DFT results

Ge–Si oxidation reaction between HO$_2$⁻ and the Ge(OH)$_3$–SiH$_3$ molecular cluster model of SiGe in aqueous solution, stepwise oxidation mechanism, 3 additional explicit waters, etchant concentration 1 mol/L / ωB97M-V/C-PCM//B3LYP-D4 (remark: this method missed its lab check; the change with temperature is unreliable; ωB97M-V's barriers for Ge and SiGe are far above those from measured etch rates) / log10 of the pseudo-first-order Eyring rate constant per bond in s⁻¹ at 80 °C and 1 mol/L etchant: 0.5
amorphous SiO$_2$ network averaging 1/6 OH group per Si atom (model stoichiometry Si$_{36}$O$_{75}$H$_6$), one H2 molecule, lowest-energy interstitial site of one cell, centre 3.14 Å from the nearest pristine host atom, shortest contact with the host H···O 2.93 Å / PBE0-D3(BJ) on r²SCAN+rVV10 geometries (remark: not checked against measurements; the glass is a bond-switching model) / gas insertion energy E$_{ins}$ (w.r.t. the free gas, negative for binding): -0.16 eV
the reaction Ir(MeCp)(chd)* → Ir(cyclo[C(CH2)CHCHCHCH])(chd)* + H* on Ir(111) precovered with 7.4 O per nm², 1.61 nm² cell, chd: 1,3-cyclohexadiene / harmonic transition-state theory on RPBE//rev-vdW-DF2 (remark: the barrier may be too high, as the path starts above the reactants' lowest state; any barrier to entering the layer is left out; may be too fast, as any rise to the separated fragments isn't counted) / base-10 logarithm of the reaction probability per incident gas molecule at 300 °C, if not blocked by the layer: -20.2
Si (space group Fd-3m), in shear on (111) along [-1-12], other stresses relaxed / DFT-r2SCAN / ΔV/V$_0$ at shear strain γ = 21%: -1.0 %